Calculated properties

Formula, Space group, Functional, Result
Hf3MgN4, Pm-3m, r2SCAN, "√⟨v_F²⟩ 11.73 10⁵ m/s; ħω_p,a 6.73 eV; plasma frequency ωp along b 6.73 eV; plasma frequency along the c axis 6.73 eV"
Nb2S, P4/mmm, r2SCAN, "√⟨v_F²⟩ 3.71 10⁵ m/s; ħω_p,a 4.04 eV; plasma frequency ωp along b 4.04 eV; plasma frequency along the c axis 1.75 eV"
Ga5MgN6, P31m, r2SCAN, "√⟨v_F²⟩ 2.45 10⁵ m/s; ħω_p,a 2.26 eV; plasma frequency ωp along b 2.26 eV; plasma frequency along the c axis 2.10 eV"
PtTe2, P-3m1, r2SCAN, √⟨v_F²⟩ 6.56 10⁵ m/s
Sc3Y, Cmcm, r2SCAN, "√⟨v_F²⟩ 1.82 10⁵ m/s; ħω_p,a 2.07 eV; plasma frequency ωp along b 0.62 eV; plasma frequency along the c axis 1.11 eV"
Sn4Sb3, R-3m, r2SCAN, "√⟨v_F²⟩ 10.63 10⁵ m/s; ħω_p,a 6.11 eV; plasma frequency ωp along b 6.11 eV; plasma frequency along the c axis 4.12 eV"
CaB4, P4/mbm, r2SCAN, "√⟨v_F²⟩ 4.73 10⁵ m/s; ħω_p,a 2.54 eV; plasma frequency ωp along b 2.54 eV; plasma frequency along the c axis 3.12 eV"
Cu9Zn5, R-3m, r2SCAN, "√⟨v_F²⟩ 11.01 10⁵ m/s; ħω_p,a 8.16 eV; plasma frequency ωp along b 8.16 eV; plasma frequency along the c axis 8.35 eV"
TiP-type HfP, P63/mmc, r2SCAN, "√⟨v_F²⟩ 5.23 10⁵ m/s; ħω_p,a 3.65 eV; plasma frequency ωp along b 3.65 eV; plasma frequency along the c axis 2.49 eV"
NbTi, Cmmm, r2SCAN, "√⟨v_F²⟩ 4.87 10⁵ m/s; ħω_p,a 6.73 eV; plasma frequency ωp along b 6.67 eV; plasma frequency along the c axis 6.10 eV"
RuPaGe, Cmcm, r2SCAN, √⟨v_F²⟩ 2.61 10⁵ m/s
Ru3Ti4, I4/mmm, r2SCAN, "√⟨v_F²⟩ 4.27 10⁵ m/s; ħω_p,a 4.40 eV; plasma frequency ωp along b 4.40 eV; plasma frequency along the c axis 2.78 eV"
Al2Si, Immm, r2SCAN, √⟨v_F²⟩ 15.52 10⁵ m/s
Hf3CdN4, Pm-3m, r2SCAN, "√⟨v_F²⟩ 10.89 10⁵ m/s; ħω_p,a 6.37 eV; plasma frequency ωp along b 6.37 eV; plasma frequency along the c axis 6.37 eV"
Ta4TiGe3, I4/mcm, r2SCAN, "√⟨v_F²⟩ 4.56 10⁵ m/s; ħω_p,a 2.43 eV; plasma frequency ωp along b 2.43 eV; plasma frequency along the c axis 2.60 eV"
Cd3Ag, I4/mmm, r2SCAN, "√⟨v_F²⟩ 13.00 10⁵ m/s; ħω_p,a 8.67 eV; plasma frequency ωp along b 8.67 eV; plasma frequency along the c axis 8.30 eV"
C14 Laves phase Cu3Mg2Si, -, r2SCAN, "√⟨v_F²⟩ 8.48 10⁵ m/s; ħω_p,a 4.58 eV; plasma frequency ωp along b 4.58 eV; plasma frequency along the c axis 6.57 eV"
Sn2BiO6, P4_2/mnm, r2SCAN, "√⟨v_F²⟩ 3.21 10⁵ m/s; ħω_p,a 2.54 eV; plasma frequency ωp along b 2.54 eV; plasma frequency along the c axis 1.12 eV"
Heusler SnAg2Li, -, r2SCAN, "√⟨v_F²⟩ 12.53 10⁵ m/s; ħω_p,a 7.19 eV; plasma frequency ωp along b 7.19 eV; plasma frequency along the c axis 7.19 eV"
LiAg2Sb, Fm-3m, r2SCAN, "√⟨v_F²⟩ 8.86 10⁵ m/s; ħω_p,a 2.94 eV; plasma frequency ωp along b 2.94 eV; plasma frequency along the c axis 2.94 eV"
AlSrO3, Pm-3m, r2SCAN, "√⟨v_F²⟩ 2.75 10⁵ m/s; ħω_p,a 3.02 eV; plasma frequency ωp along b 3.02 eV; plasma frequency along the c axis 3.02 eV"
ScCoI, F-43m, r2SCAN, "√⟨v_F²⟩ 3.59 10⁵ m/s; ħω_p,a 3.72 eV; plasma frequency ωp along b 3.72 eV; plasma frequency along the c axis 3.72 eV"
GaBe2N, P6_3/mmc, r2SCAN, "√⟨v_F²⟩ 8.64 10⁵ m/s; ħω_p,a 7.39 eV; plasma frequency ωp along b 7.39 eV; plasma frequency along the c axis 3.30 eV"
Y4SbTe3, P-3m1, r2SCAN, "√⟨v_F²⟩ 4.77 10⁵ m/s; ħω_p,a 3.26 eV; plasma frequency ωp along b 3.26 eV; plasma frequency along the c axis 2.02 eV"